Crystal, Space group, Case, Functional, Remark, Result
tetragonal MgZrZn₂, P4/mmm, "(110) surface plane, 10.9-Å-thick slab", PBEsol, -, density of states N(E) averaged over approximately EF ± 0.2 eV 0.684 states/eV per atom
Ti3Zn2N, P4132, "(001) surface, 10.1 Å film", PBEsol, -, density of states N(E) averaged over approximately EF ± 0.2 eV 1.058 states/eV per atom
Y4InSnC2, P-6m2, "(11-20) surface, 7.1 Å film", vdW-DF2, doubtful, density of states N(E) averaged over approximately EF ± 0.2 eV 0.591 states/eV per atom
ThCr2Si2-type SrCo2Si2, I4/mmm, "(100) surface, 5.8 Å film", HSE06, -, density of states N(E) averaged over approximately EF ± 0.2 eV 0.473 states/eV per atom
orthorhombic GdPd₂Si, Pnma, "(001) surface plane, 8.3-Å-thick slab", HISS, -, density of states N(E) averaged over approximately EF ± 0.2 eV 0.315 states/eV per atom; spin polarization near the Fermi level 21.47 %; maximum site-projected spin moment 7.170 μB
SrYGa4, I-4m2, "(100) surface, 4.2 Å film", r2SCAN+SOC, -, density of states N(E) averaged over approximately EF ± 0.2 eV 0.679 states/eV per atom
monoclinic Sc₅ZrN₆, C2/m, "(010) surface plane, 9.5-Å-thick slab", r2SCAN, -, density of states N(E) averaged over approximately EF ± 0.2 eV 0.208 states/eV per atom
trigonal Ni₂Al₂Se₅, P3̄m1, -, HSE06, not the ground state; doubtful, density of states N(E) averaged over approximately EF ± 0.2 eV 0.300 states/eV per atom
tetragonal VSn₂, I4/mcm, "(101) surface plane, 10.3-Å-thick slab", MS1, -, density of states N(E) averaged over approximately EF ± 0.2 eV 0.595 states/eV per atom
YTi₂Ir₂, -, "film with its surfaces parallel to the (100) planes, ~8 Å thick, indexed on the ordered crystal's axes, outermost Ir replaced by Pt", r2SCAN, -, density of states N(E) averaged over approximately EF ± 0.2 eV 0.864 states/eV per atom; spin polarization near the Fermi level 7.17 %; maximum site-projected spin moment 0.815 μB
TiRu3Al2, -, "(010) film, about 13 Å thick ({110} on the underlying cubic axes), with Ga for the outermost Al", WC, -, density of states N(E) averaged over approximately EF ± 0.2 eV 0.782 states/eV per atom
Pt4Ag, -, "(101) film, about 10 Å thick ({531} on the underlying cubic axes), with Pd for the outermost Pt", HSE06, -, density of states N(E) averaged over approximately EF ± 0.2 eV 0.781 states/eV per atom
Sc2ZrNiAu2Al3, -, "(010) film, about 12 Å thick ({10-10} on the underlying hexagonal axes), with Ag for the outermost Au", HSE12s, -, density of states N(E) averaged over approximately EF ± 0.2 eV 0.582 states/eV per atom
monoclinic Zr₂PtGe₂, C2/m, -, vdW-DF-cx, -, density of states N(E) averaged over approximately EF ± 0.2 eV 0.469 states/eV per atom
Ga3AlN2As2, Cm, -, LDA, -, density of states N(E) averaged over approximately EF ± 0.2 eV 0.126 states/eV per atom
tetragonal SrMgAu₅, I4̄m2, "(100) surface plane, 10.7-Å-thick slab", mBEEF, -, density of states N(E) averaged over approximately EF ± 0.2 eV 0.364 states/eV per atom
rhombohedral Ba₂NiCu, R3m, "(112̄0) surface plane, 4.3-Å-thick slab", HSE06, -, density of states N(E) averaged over approximately EF ± 0.2 eV 0.791 states/eV per atom
tetragonal Pd₄NiIn₅, P4/mmm, -, r2SCAN, -, density of states N(E) averaged over approximately EF ± 0.2 eV 0.333 states/eV per atom
monoclinic SnTiNb₂S₈, C2, "2D form, 1L", rVV10, -, density of states N(E) averaged over approximately EF ± 0.2 eV 0.364 states/eV per atom
orthorhombic PtSbSe, Pmn2₁, "(100) surface plane, 10.2-Å-thick slab", r2SCAN+D3(BJ), -, density of states N(E) averaged over approximately EF ± 0.2 eV 0.396 states/eV per atom
tetragonal Fe₂AgAl₃, P4/mmm, "(110) surface plane, 8.1-Å-thick slab", HSE06, -, density of states N(E) averaged over approximately EF ± 0.2 eV 0.234 states/eV per atom; maximum site-projected spin moment 2.773 μB
Mg₂Zr₂Zn, -, "film with its surfaces parallel to the (001) planes, ~10 Å thick, indexed on the ordered crystal's axes", optB88-vdW, -, density of states N(E) averaged over approximately EF ± 0.2 eV 0.774 states/eV per atom
orthorhombic Ta₂NbW₃Mo₆, Immm, "(001) surface plane, 20.1-Å-thick slab", HSEsol, -, density of states N(E) averaged over approximately EF ± 0.2 eV 0.446 states/eV per atom
GaO (gallium monoxide), -, "film with its surfaces parallel to the (110) planes, ~9 Å thick, outermost Ga replaced by In", PBEsol, "doubtful: a missing or small moment may come from starting with too little spin, or none", density of states N(E) averaged over approximately EF ± 0.2 eV 0.353 states/eV per atom